Computed values

Within the Bethe-Salpeter equation (on r2SCAN's bands, from HSE06's gap), F3NbO in I4 (gap: HSE06) is found to have a first bright exciton energy (based on the HSE06 gap) of 3.92 eV.
Cs4TlBr5 in R-3m (gap: HSE06) was studied in the Bethe-Salpeter equation (on r2SCAN's bands, from HSE06's gap), where its first bright exciton energy (based on the HSE06 gap) equals 3.98 eV.
C2CdO6Sr in R-3 (gap: HSE06) was studied in the Bethe-Salpeter equation (on r2SCAN's bands, from HSE06's gap), where its first bright exciton energy (based on the HSE06 gap) equals 5.49 eV.
Within the Bethe-Salpeter equation (on r2SCAN's bands, from HSE06's gap), Li3VO4 in P63mc (gap: HSE06) is found to have a first bright exciton energy (based on the HSE06 gap) of 3.25 eV.
Within the Bethe-Salpeter equation (on r2SCAN's bands, from HSE06's gap), Cs2Tl4SbF9 in P1 (gap: HSE06) is found to have a first bright exciton energy (based on the HSE06 gap) of 3.33 eV.
Li3N in P6/mmm (gap: HSE06) was studied in the Bethe-Salpeter equation (on r2SCAN's bands, from HSE06's gap), where its first bright exciton energy (based on the HSE06 gap) equals 2.05 eV.
Within the Bethe-Salpeter equation (on r2SCAN's bands, from HSE06's gap), cristobalite-type BO4P in I-4 (gap: HSE06) is found to have a first bright exciton energy (based on the HSE06 gap) of 9.04 eV.
Within the Bethe-Salpeter equation (on r2SCAN's bands, from HSE06's gap), SrBe2(PO4)2 in P-3 (gap: HSE06) is found to have a first bright exciton energy (based on the HSE06 gap) of 6.90 eV.
Within the Bethe-Salpeter equation (on r2SCAN's bands, from HSE06's gap), AlBO3 in C2/c (gap: HSE06) is found to have a first bright exciton energy (based on the HSE06 gap) of 8.17 eV.
Ba4S3Cl2 in R-3m (gap: HSE06) was studied in the Bethe-Salpeter equation (on r2SCAN's bands, from HSE06's gap), where its first bright exciton energy (based on the HSE06 gap) equals 3.16 eV.
Within the Bethe-Salpeter equation (on r2SCAN's bands, from HSE06's gap), LaBiAl2O6 in Pmc21 (gap: HSE06) is found to have a first bright exciton energy (based on the HSE06 gap) of 4.69 eV.
AcNbO4 in I4_1/a (gap: HSE06) was studied in the Bethe-Salpeter equation (on r2SCAN's bands, from HSE06's gap), where its first bright exciton energy (based on the HSE06 gap) equals 4.89 eV.
Within the Bethe-Salpeter equation (on r2SCAN's bands, from HSE06's gap), As2O3Se2Sr2 in C2/c (gap: HSE06) is found to have a first bright exciton energy (based on the HSE06 gap) of 2.77 eV.
Within the Bethe-Salpeter equation (on r2SCAN's bands, from HSE06's gap), double perovskite InO6Sr2Ta (gap: HSE06) is found to have a first bright exciton energy (based on the HSE06 gap) of 5.15 eV.
Within the Bethe-Salpeter equation (on r2SCAN's bands, from HSE06's gap), CaLi2O4Si in I-42m (gap: HSE06) is found to have a first bright exciton energy (based on the HSE06 gap) of 6.74 eV.
Within the Bethe-Salpeter equation (on r2SCAN's bands, from HSE06's gap), vacancy-ordered double perovskite Cl6Cs2Hf (gap: HSE06) is found to have a first bright exciton energy (based on the HSE06 gap) of 3.97 eV.
Within the Bethe-Salpeter equation (on r2SCAN's bands, from HSE06's gap), CdCO3 in R32 (gap: HSE06) is found to have a first bright exciton energy (based on the HSE06 gap) of 4.83 eV.
Ba2Cl6Mg in P2_1/c (gap: HSE06) was studied in the Bethe-Salpeter equation (on r2SCAN's bands, from HSE06's gap), where its first bright exciton energy (based on the HSE06 gap) equals 5.89 eV.
HLiS in C2 (gap: HSE06) was studied in the Bethe-Salpeter equation (on r2SCAN's bands, from HSE06's gap), where its first bright exciton energy (based on the HSE06 gap) equals 4.25 eV.
Within the Bethe-Salpeter equation (on r2SCAN's bands, from HSE06's gap), BK3P2 in Immm (gap: HSE06) is found to have a first bright exciton energy (based on the HSE06 gap) of 2.26 eV.
Within the Bethe-Salpeter equation (on r2SCAN's bands, from HSE06's gap), O4PaY in R-3m (gap: HSE06) is found to have a first bright exciton energy (based on the HSE06 gap) of 4.48 eV.